When CuGaTeS in Cc is calculated with DFT-PBEsol, the bulk modulus is 69 GPa.